DFT results

Compound & Symmetry & Case & Theory & Remark & Result \\
\hline
diamond cubic Si & Fd3̄m & Pt–Na complex (Pt_Si–Naᵢ), net spin 0 μB at charge +1 and 1 μB at charge 0 & DFT-HSE06 & the spin is unsure; the carrier changes its orbital on the way; from an extrapolated curve; such barriers missed their lab check, and real ones can be far lower & classical capture barrier from the configuration-coordinate curves (electron capture at charge +1) 0.50 eV \\
monoclinic HfO₂ & - & Os substituting for Hf, net spin 0 μB at charge -2 and 1 μB at charge -3 & DFT-r2SCAN & a lower electronic state was found; one charge is never the lowest (negative U); one vibration describes it poorly; the carrier changes its orbital on the way; such barriers missed their lab check, and real ones can be far lower & classical capture barrier from the configuration-coordinate curves (electron capture at charge -2) 1.63 eV \\
β-Si₃N₄ & P6₃/m & Si self-interstitial, net spin 1 μB at charge -1 and 0 μB at charge -2 & DFT-r2SCAN & such barriers missed their lab check, and real ones can be far lower & classical capture barrier from the configuration-coordinate curves (electron capture at charge -1) 0.01 eV; Marcus capture barrier (electron capture at charge -1) 0.01 eV; Marcus capture barrier (hole capture at charge -2) 1.47 eV \\
wurtzite GaN & - & N antisite on the Ga site, net spin 0 μB at charge 0 and 1 μB at charge -1, in a metastable form at charge 0 & DFT-r2SCAN & from an extrapolated curve; such barriers missed their lab check, and real ones can be far lower & classical capture barrier from the configuration-coordinate curves (hole capture at charge -1) 0.45 eV \\
InGaZnO₄ & P2/m & Zn-site vacancy, with its cations ordered, net spin 1 μB at charge -1 and 0 μB at charge -2 & DFT-HSE06 & one charge is never the lowest (negative U); the carrier changes its orbital on the way; from an extrapolated curve; such barriers missed their lab check, and real ones can be far lower & classical capture barrier from the configuration-coordinate curves (hole capture at charge -2) 0.04 eV \\
alpha-quartz SiO2 & P3221 & Zn on Si's site, net spin 1 μB at charge -1 and 0 μB at charge -2 & HISS & the carrier changes its orbital on the way; from an extrapolated curve; such barriers missed their lab check, and real ones can be far lower & classical capture barrier from the configuration-coordinate curves (hole capture at charge -2) 1.26 eV \\
zinc-blende SiGe & F4̄3m & Tc substituting for Si, an ordered alloy, net spin 2 μB at charge +1 and 1 μB at charge 0 & HISS & such barriers missed their lab check, and real ones can be far lower & classical capture barrier from the configuration-coordinate curves (electron capture at charge +1) 2.31 eV; classical capture barrier from the configuration-coordinate curves (hole capture at charge 0) 0.11 eV; Marcus capture barrier (hole capture at charge 0) 0.08 eV \\
cubic In₂O₃ & - & Fe substituting for In, on the In site with 6 O neighbours at a mean 2.18 Å, net spin 3 μB at charge +2 and 4 μB at charge +1, in a metastable form at charge +1 & DFT-HSE06 & a lower electronic state was found; the carrier changes its orbital on the way; from an extrapolated curve; such barriers missed their lab check, and real ones can be far lower & classical capture barrier from the configuration-coordinate curves (electron capture at charge +2) 0.33 eV \\
α-Al₂O₃ & - & Fe substituting for Al, net spin 2 μB at charge +1 and 3 μB at charge 0, in a metastable form at charge 0 & DFT-HSE06 & a lower electronic state was found; such barriers missed their lab check, and real ones can be far lower & classical capture barrier from the configuration-coordinate curves (hole capture at charge 0) 0.17 eV; Marcus capture barrier (hole capture at charge 0) 0.09 eV \\
A-type La₂O₃ & - & Y substituting for La, net spin 1 μB at charge +1 and 0 μB at charge 0 & DD-r2SCAN & the host also self-traps holes; from an extrapolated curve; such barriers missed their lab check, and real ones can be far lower & classical capture barrier from the configuration-coordinate curves (hole capture at charge 0) 0.00 eV; Marcus capture barrier (hole capture at charge 0) 0.01 eV \\
HfZrO₄ & Pc & Zr-site vacancy, net spin 0 μB at charge -2 and 1 μB at charge -3, in a metastable form at charge -3 & DD-r2SCAN & a lower electronic state was found; one charge is never the lowest (negative U); one vibration describes it poorly; the host also self-traps holes; such barriers missed their lab check, and real ones can be far lower & classical capture barrier from the configuration-coordinate curves (hole capture at charge -3) 0.34 eV \\
4H-SiC & P63mc & Be on C's site, on the quasi-cubic site of C, net spin 2 μB at charge 0 and 1 μB at charge -1 & DD-r2SCAN & the same atoms are lower as another defect; the spin is unsure; from an extrapolated curve; such barriers missed their lab check, and real ones can be far lower & classical capture barrier from the configuration-coordinate curves (electron capture at charge 0) 0.92 eV; classical capture barrier from the configuration-coordinate curves (hole capture at charge -1) 1.11 eV \\
zinc-blende GaAs & F4̄3m & P substituting for Ga, net spin 1 μB at charge +1 and 0 μB at charge 0, in a metastable form at charge 0 & DD-r2SCAN & the same atoms are lower as another defect; such barriers missed their lab check, and real ones can be far lower & classical capture barrier from the configuration-coordinate curves (electron capture at charge +1) 0.13 eV; Marcus capture barrier (electron capture at charge +1) 0.11 eV; classical capture barrier from the configuration-coordinate curves (hole capture at charge 0) 1.59 eV; Marcus capture barrier (hole capture at charge 0) 1.30 eV \\
HfSiO4 & I41/amd & vacancy of O, net spin 0 μB at charge +2 and 1 μB at charge +1 & HISS & one charge is never the lowest (negative U); one vibration describes it poorly; such barriers missed their lab check, and real ones can be far lower & classical capture barrier from the configuration-coordinate curves (hole capture at charge +1) 0.60 eV; Marcus capture barrier (hole capture at charge +1) 0.32 eV \\
tetragonal GeO₂ & - & Ti substituting for Ge, net spin 0 μB at charge 0 and 1 μB at charge -1 & HISS & such barriers missed their lab check, and real ones can be far lower & classical capture barrier from the configuration-coordinate curves (electron capture at charge 0) 0.02 eV; Marcus capture barrier (electron capture at charge 0) 0.02 eV; classical capture barrier from the configuration-coordinate curves (hole capture at charge -1) 2.26 eV; Marcus capture barrier (hole capture at charge -1) 2.18 eV \\
β-Ga₂O₃ & C2/m & As substituting for O, on the O site with 3 Ga neighbours at a mean 1.91 Å, net spin 0 μB at charge +1 and 1 μB at charge 0, in a metastable form at charge +1 & DFT-HSE06 & a lower electronic state was found; one charge is never the lowest (negative U); one vibration describes it poorly; the host also self-traps holes; such barriers missed their lab check, and real ones can be far lower & classical capture barrier from the configuration-coordinate curves (hole capture at charge 0) 0.92 eV \\
2H-AlN & - & Cd substituting for Al, net spin 1 μB at charge 0 and 0 μB at charge -1 & DFT-r2SCAN & from an extrapolated curve; such barriers missed their lab check, and real ones can be far lower & classical capture barrier from the configuration-coordinate curves (hole capture at charge -1) 0.04 eV \\
monoclinic ZrO2 & P21/c & Te on O's site, on the O site with 4 Zr neighbours at a mean 2.21 Å, net spin 1 μB at charge +3 and 0 μB at charge +2, in a metastable form at charge +2 & HISS & it has rearranged away from the named sites; one charge is never the lowest (negative U); the host also self-traps holes; such barriers missed their lab check, and real ones can be far lower & classical capture barrier from the configuration-coordinate curves (hole capture at charge +2) 0.92 eV; Marcus capture barrier (hole capture at charge +2) 0.50 eV \\
Ge-I & - & Ge self-interstitial, net spin 0 μB at charge +2 and 1 μB at charge +1 & DFT-HSE06 & one charge is never the lowest (negative U); one vibration describes it poorly; from an extrapolated curve; such barriers missed their lab check, and real ones can be far lower & classical capture barrier from the configuration-coordinate curves (electron capture at charge +2) 0.18 eV \\